DFT results

Calculations on W on In's site next to a vacancy of In in bixbyite In2O3 [Ia-3] (charge +1, spin 1/2, on the In site with 6 O at a mean 2.18 Å and the In site with 6 O at a mean 2.19 Å, about C1 symmetry, nucleus: In with 6 O at 2.07 to 2.30 Å, 2.3 Å from the atom with the most spin) with DD-PBE0 on HSE06 geometries (remark: this charge is never the stable one) yield a quadrupolar coupling constant C$_{Q}$ of ¹¹⁵In of 106 MHz and a spin-up minus spin-down electron count in the atom's Voronoi cell of -0.006 electrons.
With DD-PBE0 on HSE06 geometries, we obtain for a N$_{\mathrm{i}}$ center in indium gallium zinc oxide (InGaZnO$_{4}$) [P2/m] (Ga and Zn ordered in rows, charge 0, spin 1/2, about Cs symmetry, nucleus: In with 5 O at 2.16 to 2.19 Å and 1 N at 2.18 Å, 2.18 Å from the atom with the most spin) a quadrupolar coupling constant C$_{Q}$ of ¹¹⁵In of 125 MHz and a spin-up minus spin-down electron count in the atom's Voronoi cell of -0.003 electrons.